r2SCAN gives the (010) surface of Cd15Be8ZrO24 (P1) a surface energy of 0.77 J/m².